Simulation summary

Calculations on the strontium lutetium yttrium silicide SrLuY3Si4 (Pmmn, no. 59) with r2SCAN meta-GGA yield an E_form of -0.73 eV per atom. Calculations on the indium aluminum oxide InAlO3 (C2/m, no. 12) with r2SCAN meta-GGA yield an E_form of -2.54 eV per atom. With DFT (PBE), we obtain for IrPtSn2 intermetallic (P-3m1, no. 164) an E_form of -0.40 eV per atom. With r2SCAN+rVV10, we obtain for RbRaBaPt intermetallic (P3m1, no. 156) an E_form of -0.46 eV per atom. With r2SCAN meta-GGA, we obtain for the barium nickel silicide BaNiSi (Pnma, no. 62) an E_form of -0.48 eV per atom. With r2SCAN+rVV10, we obtain for La2C2O (P4/nmm, no. 129) an E_form of -1.42 eV per atom. Calculations on ThAu2Cd intermetallic (Fm-3m, no. 225) with r2SCAN meta-GGA yield an E_form of -0.64 eV per atom. Calculations on NaSrPO4 (C2/m) with r2SCAN+rVV10 yield an E_form of -2.87 eV per atom. With r2SCAN meta-GGA, we obtain for UNi2Si2 (I4/mmm) an E_form of -0.70 eV per atom. With r2SCAN meta-GGA, we obtain for PdTl2 (P-3m1) an E_form of -0.01 eV per atom. With r2SCAN meta-GGA, we obtain for the magnesium palladium antimonide Mg3Pd13Sb2 (I4/mmm, no. 139) an E_form of -0.43 eV per atom. With r2SCAN meta-GGA, we obtain for LiLu2Ru intermetallic (Fm-3m, no. 225) an E_form of -0.33 eV per atom. With r2SCAN+rVV10, we obtain for TiBrCl (P-3m1, no. 164) an E_form of -1.58 eV per atom. Calculations on the yttrium zirconium fluoride YZrF7 (P42nm, no. 102) with r2SCAN meta-GGA yield an E_form of -4.21 eV per atom. Calculations on half-Heusler BiPtLa with r2SCAN+rVV10 yield an E_form of -1.15 eV per atom. Calculations on ordered In0.5Al0.5S (P21/c, no. 14) with r2SCAN+rVV10 yield an E_form of -0.90 eV per atom.